Formula & Space group & Case & Method & Remark & Indium-115 isotropic HFC constant [MHz] & Anisotropic ¹¹⁵In hyperfine interaction constant b (A∥ = a + 2b) [MHz] \\
\hline
bixbyite In$_2$O$_3$ & Ia-3 & H–N defect pair (H$_{\mathrm{i}}$–N$_{\mathrm{O}}$), charge +1, spin 1/2, about C1 symmetry, nucleus: In with 5 O at 2.15 to 2.23 Å and 1 N at 2.19 Å, 2.19 Å from the atom with the most spin & DD-PBE0 on HSE06 geometries & this charge is never the stable one; the isotropic part lacks core polarization & -161 & -0.84 \\
indium gallium zinc oxide InGaZnO$_4$ & P2/m & H–F defect pair (H$_{\mathrm{i}}$–F$_{\mathrm{i}}$), Ga and Zn ordered in rows, charge +1, spin 1/2, about C1 symmetry, nucleus: In with 6 O at 2.15 to 2.26 Å, 3.16 Å from the atom with the most spin & PBEsol on HSE06 geometries & a lower, rearranged state exists; the isotropic part lacks core polarization & -14.1 & -0.19 \\